{"compound": "NaAlP2Se6", "system": "neutral Al vacancy in a sheet, 40-atom cell", "method": "r²SCAN", "net spin magnetization integrated over the cell [μB]": 3, "maximum local spin moment [μB]": 0.200}
{"compound": "Zr₃Nb₂N₅", "space_group": "#12", "system": "(110) surface plane, d_slab = 12.0 Å", "method": "r2SCAN+SOC", "vacuum work function [eV]": 3.5}
{"compound": "Hf₂ZrSn₂S₁₀", "space_group": "#8", "system": "2D sheet, 1L", "method": "r2SCAN+rVV10", "cleavage energy Ecl [J m-2]": 0.3}
{"compound": "Sb6STe8", "system": "neutral Te vacancy (site 2 of 3) in a sheet, 30-atom cell", "method": "HSEsol", "computed largest Eg near the Fermi energy [eV]": 1.041, "computed ε(lowest unoccupied) − ε(highest occupied) [eV]": 1.041}
{"compound": "Y₂AgGe₂", "space_group": "#127", "system": "neutral germanium on the silver site (Ge_Ag), calculated in a cell of 30 atoms", "method": "HSE", "N(E) within ~0.4 eV of EF [states/eV per atom]": 0.316}
{"compound": "hexagonal LiO", "space_group": "P63/mmc", "system": "Be substituting for Li (site 2 of 2), 1 in 16", "method": "GGA-PBEsol", "energy of substitution [eV]": -1.0}
{"compound": "Sr₂Ga₃", "space_group": "#43", "system": "gallium-site tin (Sn_Ga) (10-fold site), substituted fraction x = 1/18", "method": "GGA-PBEsol", "N(E) within ~0.4 eV of EF [states/eV per atom]": 0.514}
{"compound": "SrZn₂Sn₂", "space_group": "#11", "method": "r2SCAN+rVV10", "mean atomic volume [Å³ per atom]": 24}
{"compound": "TaPt₂Pd", "space_group": "#59", "method": "GGA-PBEsol", "computed band-gap energy [eV]": 0.0}
{"compound": "SnPb2P2Se6", "space_group": "P3", "method": "r²SCAN", "mean atomic volume [Å³ per atom]": 29}
{"compound": "TaRu₂In", "space_group": "#123", "system": "(110) surface plane, d_slab = 9.0 Å", "method": "r²SCAN", "average nearest-neighbor distance ⟨dNN⟩ [Å]": 2.638, "film thickness (nucleus to nucleus) [Å]": 7.398, "shortest interatomic distance d_min [Å]": 2.560}
{"compound": "Sc₄TiAl₃", "space_group": "#123", "system": "neutral vacancy on the titanium sublattice (V_Ti), calculated in a cell of 32 atoms", "method": "GGA-PBEsol", "average nearest-neighbor outward relaxation at the defect site [Å]": -0.102, "maximum atomic displacement in the host lattice [Å]": 0.102}